Task: estimate the r²SCAN+rVV10 result for amorphous Ti50Zr35Ta15 oxide (remark: a learned potential made the glass).
Answer: electronic dielectric constant εel 5.16 and static dielectric constant 27.1